formula & symmetry & system & functional & average volume per atom [Å³/atom] \\
\hline
cubic InIr$_2$Sc & Fm-3m, cubic & - & PBEsol & 16 \\
Cu2SnSb & R-3m & - & MS-PBEl & 19 \\
triclinic ordered SnS$_{1.5}$Se$_{0.5}$ & P-1, triclinic & +1.6% biaxial strain in the (100) plane & r²SCAN+D3(BJ) & 25 \\
orthorhombic Ti$_2$ZrHfN$_4$ & Pmm2, orthorhombic & - & optB86b-vdW & 11 \\
rhombohedral Al$_2$In$_5$As$_4$Sb$_3$ & R3m, rhombohedral & - & r2SCAN & 30 \\
Mg3Ir2Ag & P4/mmm & - & AM05 & 16 \\
AuCu4In & F-43m & - & HSEsol & 14 \\
TlInZnSiTe4 & I222 & +1.5% uniaxial strain along [100] & SevenNet-l3i5 (machine-learned potential) & 32 \\